monoclinic CsKPbO₃ in P2₁/m / PBEsol / ΔHf: -1.30 eV/atom
tetragonal KInTe₂ in I4/mcm / AM05 / ΔHf: -0.74 eV/atom
Sb2O5 in Cmcm / SevenNet-0 (machine-learned potential) / ΔHf: -1.26 eV/atom; vs experiment: Sb2O5 (C2/c): formation enthalpy = -971.9 kJ/mol (298 K)
Mo4S3Se2Te3 in Cm / r2SCAN+rVV10 (remark: doubtful: it includes the strain energy of another functional's geometry) / ΔHf: -0.68 eV/atom
Al₅InTe₃Se₃, free-standing 2D crystal / LDA (remark: doubtful: it includes the strain energy of another functional's geometry) / ΔHf: -0.42 eV/atom
3R-gallium monoselenide, free-standing 2D crystal, 1 layer / PBE+D3(BJ) / ΔHf: -0.50 eV/atom
monoclinic Au₂As₂P in C2/m / r2SCAN / ΔHf: -0.04 eV/atom
rhombohedral La₂ScAlO₆ in R3̄ / r2SCAN (remark: doubtful: it includes the strain energy of another functional's geometry) / ΔHf: -3.76 eV/atom